Calculated properties

crystal  space group  case  functional  remark  result
RbPO3  Pnma  -  DFT-r2SCAN  has imaginary modes  electronic part of the relative permittivity (ε_el) 2.22; optical index n 1.49; birefringence Δn 0.017; below-gap reflectance 0.039; high-frequency polarizability α_∞ 6.09 Å³ per formula unit; ω_LO,max 1316 1/cm
olivine-type Mg2GeSe4  -  -  DFT-r2SCAN  -  mean energy of the longitudinal polar phonons 35 meV
Ba2Ca2As2O  I4/mmm  -  r2SCAN+rVV10  -  rms thermal displacement of Ba atoms parallel to c at 298 K 0.096 Å; rms vibrational amplitude of barium in a direction perpendicular to c at 298 K 0.101 Å; rms thermal displacement of Ca atoms parallel to c at 298 K 0.104 Å; rms vibrational amplitude of calcium in a direction perpendicular to c at 298 K 0.089 Å; rms thermal displacement of As atoms parallel to c at 298 K 0.093 Å; rms vibrational amplitude of arsenic in a direction perpendicular to c at 298 K 0.092 Å
MgPt(BO3)2  R-3  at 300 K  DFT-r2SCAN  -  κ_L along a in a single 100 nm grain 16 W/(m·K); lattice thermal conductivity along the b axis within a single 100 nm grain 16 W/(m·K); κ_L ∥ c (within one 100 nm grain) 7.9 W/(m·K)
Cd2GeSiP4  I-4  -  r2SCAN + spin-orbit coupling  -  intrinsic conductivity normalised by the relaxation time τ at 900 K 0.00041 ×10¹⁸ per Ω m s
TlScMo2O8  P-3m1  electron transport  r2SCAN + spin-orbit coupling  -  maximum PF/τ at room temperature 15 ×10¹⁰ W/(m K² s); maximum PF/τ at 600 K 29 ×10¹⁰ W/(m K² s); maximum PF/τ at 900 K 39 ×10¹⁰ W/(m K² s)
Na4Sn2Si3O12  R-3c  -  DFT-r2SCAN  -  rms thermal displacement of O atoms parallel to c at 298 K 0.104 Å; rms vibrational amplitude of oxygen in a direction perpendicular to c at 298 K 0.108 Å
Cs2Li2TiO4  P-1  -  DFT-HSE06  -  electronic part of the relative permittivity (ε_el) 3.03; optical index n 1.74; birefringence Δn 0.025; below-gap reflectance 0.073; high-frequency polarizability α_∞ 14.8 Å³ per formula unit
Mg2BN2Br  C2/c  positive charge carriers (holes)  HSE06 + spin-orbit coupling  -  Seebeck coefficient at 600 K and a carrier concentration of 1e+18 cm⁻³ 741 μV K⁻¹; Seebeck coefficient at 600 K and a carrier concentration of 1e+19 cm⁻³ 543 μV K⁻¹; Seebeck coefficient at 600 K and a carrier concentration of 1e+20 cm⁻³ 346 μV K⁻¹; Seebeck coefficient at 600 K and a carrier concentration of 1e+21 cm⁻³ 156 μV K⁻¹
BaBiO(BO3)  Pnma  positive charge carriers (holes)  r2SCAN + spin-orbit coupling  The holes are so heavy that they may hop rather than move in bands, which the calculation assumes  maximum PF/τ at room temperature 14 ×10¹⁰ W/(m K² s); maximum PF/τ at 600 K 15 ×10¹⁰ W/(m K² s); maximum PF/τ at 900 K 15 ×10¹⁰ W/(m K² s)
BaSnGeO5  C2/c  -  DFT-r2SCAN  -  static ε_r 12
BaMn2O(PO4)2  C2  -  r2SCAN+U and HSE06  signs depend on the cell's orientation  piezoelectric matrix element e14 (stress-charge form) -0.03 C/m²; piezoelectric matrix element e16 (stress-charge form) 0.02 C/m²; piezoelectric matrix element e21 (stress-charge form) -0.11 C/m²; piezoelectric matrix element e22 (stress-charge form) 0.21 C/m²; piezoelectric matrix element e23 (stress-charge form) -0.36 C/m²; piezoelectric matrix element e25 (stress-charge form) 0.06 C/m²